| Formula | Space group | System | Theory | Remark | Result |
|---|---|---|---|---|---|
| Ge (germanium) | - | complex formed by a substitutional B dopant and a substitutional N dopant, net magnetization 2 μB (q = -2), 1 μB (q = -3) | DFT-r2SCAN | one charge is never the lowest (negative U); the spin is unsure; a lower electronic state was found; it has rearranged away from the named sites; the pair isn't bound at some charges; one charge would lose its carrier to a band; from an extrapolated curve; such values missed their lab check | Franck–Condon energy EFC in final charge state -3, from the ground-state geometry of initial charge state -2 0.07 eV; Huang–Rhys S of the final charge state -3 after a vertical transition at the geometry of charge state -2 5.5 |
| low quartz (silica) | - | complex formed by a substitutional C impurity at the Si site and a substitutional Ge impurity at the Si site, net magnetization 0 μB (q = 0), 1 μB (q = -1) | DFT-r2SCAN | one charge is never the lowest (negative U); such values missed their lab check | Franck–Condon energy EFC in final charge state 0, from the ground-state geometry of initial charge state -1 2.53 eV |
| ordered Hf0.5Zr0.5O2 | Pc | complex formed by an O-site vacancy and the H interstitial, at an O site coordinated by 1 Hf and 2 Zr (mean distance 2.11 Å), magnetic moment 1 μB in charge state -2 and 0 μB in charge state -3 | DFT-HSE06 | such values missed their lab check | Franck–Condon energy EFC in final charge state -2, from the ground-state geometry of initial charge state -3 1.03 eV; Huang–Rhys S of the final charge state -2 after a vertical transition at the geometry of charge state -3 38; effective phonon energy ħΩ in charge state -2, along the -2/-3 configuration coordinate 22 meV; Franck–Condon energy EFC in final charge state -3, from the ground-state geometry of initial charge state -2 0.79 eV; Huang–Rhys S of the final charge state -3 after a vertical transition at the geometry of charge state -2 28; effective phonon energy ħΩ in charge state -3, along the -2/-3 configuration coordinate 20 meV |
| Si (silicon) | - | complex formed by a substitutional Al dopant and the C interstitial, μ_tot(q = +1) = 0 μB, μ_tot(q = 0) = 1 μB, q = 0 in a metastable atomic configuration | DFT-r2SCAN | it has rearranged away from the named sites; the same atoms are lower as another defect; such values missed their lab check | Franck–Condon energy EFC in final charge state +1, from the ground-state geometry of initial charge state 0 0.04 eV; Huang–Rhys S of the final charge state +1 after a vertical transition at the geometry of charge state 0 1.6; effective phonon energy ħΩ in charge state +1, along the +1/0 configuration coordinate 25 meV; Franck–Condon energy EFC in final charge state 0, from the ground-state geometry of initial charge state +1 0.04 eV; Huang–Rhys S of the final charge state 0 after a vertical transition at the geometry of charge state +1 1.7; effective phonon energy ħΩ in charge state 0, along the +1/0 configuration coordinate 26 meV |